Computed values

[harmonic transition-state theory on optB88-vdW//rev-vdW-DF2] RhCl(PF3)2(a) → Rh(PF3)2(a) + Cl(a) on the Rh(111) surface with a preadsorbed boron density of 23.5 atoms/nm², in-plane cell area 1.57 nm² (remark: the same calculation in rev-vdW-DF2 missed its lab check on clean surfaces' barriers; the layer has a lower arrangement that the search missed; the surface itself rearranges; the search may have missed a lower arrangement of the layer; no saddle, and the path may rise further; may be too fast, as any rise to the separated fragments isn't counted): common logarithm of the reaction probability per molecule striking the surface from the gas at 300 °C = 0.0